Ba3Si4Se (space group R3c) by DFT (r2SCAN) -> magnetic moment 0.0 Bohr magnetons per atom
Cs8Zr3Ti12TaAsO35 (space group P1) by DFT (r2SCAN) -> magnetic moment 0.0 Bohr magnetons per atom
Ni3La2Ge5 (space group Ibam) by DFT (r2SCAN) -> magnetic moment 0.0 Bohr magnetons per atom
Hg6PbAs2S2F6 (space group P3m1) by DFT (r2SCAN) -> magnetic moment 0.0 Bohr magnetons per atom
Hf5C4S2 (space group P-3m1) by DFT (r2SCAN) -> magnetic moment 0.0 Bohr magnetons per atom
NaSr2I5 (space group Pbam) by HSE06+D3 -> magnetic moment 0.0 Bohr magnetons per atom
Ba2Gd2Co6B6Br (space group I4/mmm) by DFT (r2SCAN) (remark: the magnetic order is undecided) -> magnetic moment 0.0 Bohr magnetons per atom
Al2Te2S (space group Cc) by r2SCAN+rVV10 -> magnetic moment 0.0 Bohr magnetons per atom